Calculated properties

formula, space group, method, remark, ΔH_mix relative to GaSe (R3m) and GaS (R3m) [meV/atom]
Ga4Se3S, Cm, HISS, doubtful: it includes the strain energy of another functional's geometry, 5.851